Simulation summary

PBEsol on HSE06 geometries predicts that a complex of an O interstitial and Hf on the In site (Oᵢ–Hf_{In}) in cubic indium(III) oxide (charge 0, spin 1/2, on the In site with 6 O at a mean 2.19 Å, about C1 symmetry, nucleus: In with 6 O at 2.10 to 2.23 Å, 2.1 Å from the atom with the most spin) (remark: this charge is never the stable one; the isotropic part lacks core polarization) has an isotropic part of the ¹¹⁵In hyperfine interaction of -49.9 MHz and an axial hyperfine parameter b for indium-115 (with A∥ = a + 2b) of -0.79 MHz.

r2SCAN+rVV10 gives layered La-doped Pca2₁ HfO₂, La on 6.25% of cation sites filling adjacent cation planes ⊥ b in turn, with compensating vacancies on 1.56% of O sites (σ = 0, Hf₃₀La₂O₆₃ simulation cell, monodomain, direction 1 = longest axis, direction 3 = +P defined from the fluorite structure) (remark: not checked against measurements) a stiffness matrix element C44 of 94 GPa, a stiffness matrix element C55 of 85 GPa and a stiffness matrix element C66 of 121 GPa.

rev-vdW-DF2 gives AlHI₂/Ni₂Al₃(101̄1) (Al-terminated) (remark: this method missed its lab check) a ΔE_ads (negative for stable adsorption) of -2.71 eV and a formation energy with Al(s), HI(g) and H₂(g) as reference states of -4.13 eV.

r2SCAN ΔSCF on r2SCAN+rVV10 geometries predicts that an N atom (bonded to 2 C and Hf; one of 2 alike) of intact adsorbed HfCp(NMe2)3 on hydroxyl-covered monoclinic HfO₂(001) with a bridging OH density of 7.6 × 10¹⁴ cm⁻² (coverage = 0.95/nm2) (remark: its lab check passed, but had no case like this; partly dissociated, with a bond stretched by over 18%; at best metastable, as a reacted form is lower) has an EB(N 1s) (adsorbate-free surface E_vac = 0, calibrated to one experimental line) of 402.45 eV.

binary-encounter-Bethe (BEB) theory on G0W0 levels//ωB97X-D3(BJ) predicts that gaseous SiH(NEt2) (name: (diethylamido)hydridosilicon) (remark: not checked against measurements) has a total electron ionization cross section at 10 eV of 0.507 Å², a total electron ionization cross section at 12 eV of 1.35 Å², a total electron ionization cross section at 15 eV of 3.27 Å², a total electron ionization cross section at 20 eV of 7.43 Å², a total electron ionization cross section at 30 eV of 13.2 Å² and a total electron ionization cross section at 50 eV of 17.6 Å².

r2SCAN on HSE06 geometries predicts that a complex of Zr on the Al site and C on the N site (ZrAl–CN) in 2H-aluminum nitride (charge -1, spin 1/2, about Cs symmetry, nucleus: Al with 4 N at 1.87 to 1.93 Å, 2.91 Å from the atom with the most spin, mean of 2 alike) (remark: the isotropic part lacks core polarization) has an isotropic component of the aluminum-27 hyperfine interaction of -3.73 MHz and a ²⁷Al anisotropic hyperfine constant b (A∥ = a + 2b) of 2.60 MHz.

harmonic transition-state theory on r2SCAN+rVV10//rev-vdW-DF2 gives the reaction Al(dmap)(CH3)2* → Al(dmap)(CH3)* + CH3* on Al/Cu-terminated θ-CuAl2(101) (dmap: 1-dimethylamino-2-propoxide) (remark: the same calculation in rev-vdW-DF2 missed its lab check on barriers; the surface itself rearranges) a decadic logarithm of the forward rate coefficient in s⁻¹ at 200 °C of 5.5, a decadic logarithm of the forward rate coefficient in s⁻¹ at 300 °C of 6.6, a decadic logarithm of the forward rate coefficient in s⁻¹ at 400 °C of 7.3, a log10(k_rev/s⁻¹) at 300 °C, per site at unit coverages of 1.2 and a log10 of the reactive sticking coefficient at 300 °C of 0.0.

DD-PBE0 on HSE06 geometries predicts that Mn on Ti's site in anatase TiO2 (space group I41/amd) (charge +1, spin 2, about Cs symmetry) (remark: a lower, rearranged state exists; a state with opposed spins is lower; the ground state is unsure) has a combined contribution of all manganese atoms to the net spin magnetisation of 2.77 electrons, a combined contribution of all oxygen atoms to the net spin magnetisation of 1.22 electrons and a combined contribution of all titanium atoms to the net spin magnetisation of 0.01 electrons.

rev-vdW-DF2 predicts that OH adsorbed on Rh(211) precovered with 1.7 (EtCp) per nm² (1.78 nm² cell) has a smallest bond length between O of the adsorbate and Rh of the surface of 2.08 Å and an O-H bond length of the adsorbed species of 0.98 Å.

r2SCAN gives a Ga atom (neighbours O at 1.84, 1.88 and 1.92 Å; H at 1.55 Å; nearest metal In at 3.02 Å; 1.55 Å from the defect) at interstitial H (charge -1; as H on metal; nearest metals Ga at 1.5 Å, In at 2.3 Å, Ga at 3.2 Å, In at 3.3 Å and Ga at 3.3 Å) in amorphous In-Ga oxide (In:Ga = 1:1) (remark: not checked against measurements; a learned potential made the glass; usually not the lowest form at this charge; without the cell's charged background, about 0.2 eV higher per unit of positive charge; with the core hole its sign may differ) an initial-state Ga 1s core-level binding energy shift relative to the Ga average in the defect-free film of 0.11 eV and a change in the atom's initial-state Ga 1s binding energy on introducing the defect of -0.02 eV.

PBEsol gives polar Pca2₁ HfO₂ containing Sc on 6.25% of cation sites together with compensating O-site vacancies on 1.56% of O sites (ε = +2% (biaxial), (001) film, Hf₃₀Sc₂O₆₃ SQS supercell, uniform P reversal, oxygen moving across the cation planes via a Pbcm structure) (remark: the same calculation in r2SCAN+rVV10 missed its lab check; real films switch at far lower fields) a forward intrinsic coercive field (maximum-slope estimate from the switching path) of 17.7 MV/cm and an ideal coercive field from the steepest point of the switching energy profile, backward of 17.5 MV/cm.

optB88-vdW on rev-vdW-DF2 geometries predicts that an ordered monolayer of the phosphonic acid C8H19O3P (R-PO(OH)2 → RPO3H* + H*, R = octyl, H* on a surface anion) on clean hexagonal La₂O₃(0001) slab (packing density 3.74 molecules/nm², 2 per supercell) (remark: not checked against measurements; protons moved, so the layer isn't quite the equation's product; includes a rearrangement of the surface) has an energy change per molecule on reaction of the gas with the uncoated surface (negative if energy is released) of -4.49 eV.

r2SCAN predicts that an O atom (bonded to 1 In and 2 Ga; 2.91 Å from the defect) (the higher in shift of 2 such) at an O vacancy (charge +2; the missing O was bonded to 1 In and 2 Ga; nearest metals In at 1.9 Å, Ga at 2.0 Å, Ga at 2.6 Å, Ga at 2.7 Å and In at 3.3 Å) in amorphous InGaO_x (In/Ga = 1/5) (remark: not checked against measurements; a learned potential made the glass; includes a lasting rearrangement of the glass; without the cell's charged background, about 0.2 eV higher per unit of positive charge; with the core hole its sign may differ) has an initial-state O 1s core-level binding energy shift relative to the O average in the defect-free film of 0.51 eV and a change in the atom's initial-state O 1s binding energy on introducing the defect of 0.42 eV.

ωB97M-V/SMD//B3LYP-D4 predicts that the first transition state in the aqueous oxidation of the Si-Si bond of Si(OH)3-SiF3 (a cluster model of silicon) by peracetic acid (3 further explicit waters, etchant at 1 mol/L, multistep oxidation; at this point: Si-O forms and H transfer) has a Wiberg bond index of the Si–Si bond to the leaving group of 0.80, an IAO net charge q(Si) of the central atom of 1.51 e and an IAO atomic charge on the departing Si atom of 1.54 e.

G0W0@ωB97X-D3(BJ)//ωB97X-D3(BJ) gives gaseous MoBr(CO)3 (name: bromotricarbonylmolybdenum) (remark: not checked against measurements) an ionization energy of occupied level 13, counted from the highest, degenerate levels grouped of 16.6 eV, an ionization energy of occupied level 14, counted from the highest, degenerate levels grouped of 18.8 eV, an ionization energy of occupied level 15, counted from the highest, degenerate levels grouped of 19.3 eV, an ionization energy of occupied level 16, counted from the highest, degenerate levels grouped of 19.5 eV, an ionization energy of occupied level 17, counted from the highest, degenerate levels grouped of 23.4 eV and an ionization energy of occupied level 18, counted from the highest, degenerate levels grouped of 35.0 eV.

r2SCAN ΔSCF on r2SCAN+rVV10 geometries predicts that a C atom (in C5H7CuO2; bonded to O and 2 C; one of 2 alike) of the adsorbed product of the step Si-H* + Cu(acac)2 → Si-Cu(acac)* + Hacac on Si(100)-(2×1), with one H on each dimer atom (coverage 0.85 per nm²) (remark: its lab check passed, but had no case like this; the product may have lower forms; less sure, as electrons probably drifted into a level that the hole pulls down) has an EB(C 1s) (adsorbate-free surface E_vac = 0, calibrated to one experimental line) of 291.14 eV.